Calculated properties

compound, space group, system, functional, result
Sc₂TcAl, Fm-3m, -, r²SCAN, ρ 4.96 g/cm³; E_hull (compound itself excluded from the hull) 33 meV per atom; cohesive energy Ec 4.87 eV atom⁻¹; total DOS at the Fermi energy 0.49 per eV per atom
tricalcium tungstate, P2₁/c, temperature: 300, Boltzmann equation in r2SCAN+U, "mean phonon thermal conductivity κph at 300 K calculated using r2SCAN with a Hubbard U correction 2.61 W m-1 K-1; lowest directional κL at 300 K (r2SCAN+U, phonon BTE) 2.49 W m-1 K-1; ratio of κph along the most conductive direction to that along the least conductive (300 K, Boltzmann equation, r²SCAN+U) 1.10; mean relative phonon linewidth at 300 K (r2SCAN+U) 3.9 %; off-diagonal share of the phonon thermal conductivity at 300 K in an r2SCAN+U BTE calculation 23.98 %"